Simulation summary

MgAl(HPO4)(PO4)·2H2O [P21], (001) surface; r2SCAN+rVV10; surface energy 0.64 J/m²
wolframite-type InVO4(010), another cut; r2SCAN; surface energy 0.68 J/m²
CaLaMnNbO6 [Pc], (10-1) surface; r2SCAN; surface energy 1.20 J/m²
La5RhBi2 [Pnma], (001) surface; r2SCAN+rVV10; surface energy 0.82 J/m²
NiGaSn [F-43m], (111) surface, no spin; r2SCAN; surface energy 0.99 J/m²
Mg1 Na1 O6 W1 Y1(10-1) [Pc, monoclinic]; r2SCAN; surface energy 1.33 J/m²
D019 Co3Pt(20-21); r2SCAN; surface energy 2.33 J/m²
ordered Ge0.1875Si0.8125(001) [P1, triclinic]; r2SCAN (remark: may be polar); surface energy 1.53 J/m²
Au2 Co1 O5(010) [P-1, triclinic]; r2SCAN (remark: perhaps lowered by a distortion); surface energy 0.62 J/m²
Ti2ZnC [P63/mmc], (0001) surface; r2SCAN; surface energy 1.80 J/m²
C2 Th1(110) [I4/mmm, tetragonal]; r2SCAN+rVV10; surface energy 1.18 J/m²
Br6 Gd1 Tl3(111) [C2, monoclinic]; r2SCAN+rVV10; surface energy 0.21 J/m²
In1 S6 Y3(221) [Cmc21, orthorhombic]; r2SCAN+rVV10; surface energy 0.72 J/m²
Pd2 Pt3 Sr1(21-30) [P6/mmm, hexagonal]; PBEsol; surface energy 1.71 J/m²
CaSnSe2 [I41/amd], (001) surface; r2SCAN+rVV10; surface energy 0.43 J/m²
As1 Pd1 Zr1(111) [Pmmn, orthorhombic]; r2SCAN; surface energy 1.40 J/m²